Computed values

RbLuSe2 (R-3m, No. 166), +3% strain along the [0001] axis, no transverse cell relaxation by DFT-PBE => mean nearest-neighbour (NN) spacing 3.024 Å, shortest bond length from Lu to its first coordination sphere 2.862 Å, d_max from Lu to its first coordination shell 2.862 Å
HfFe6Ga6 (Immm), +3% biaxial strain in the (001) plane, other dimensions held by DFT (LDA) => mean nearest-neighbour (NN) spacing 2.497 Å, shortest bond length from Fe to its first coordination sphere 2.437 Å, d_max from Fe to its first coordination shell 2.600 Å
zinc blende cadmium sulfide by PBE+D3(BJ) => computed energy gap 1.10 eV [experimental value: band gap = 2.4 eV (sphalerite)]
LaScS3 (Pnma), -1.5% biaxial strain in the (010) plane by DFT-PBEsol => cell volume per atom 21.6 Å³ per atom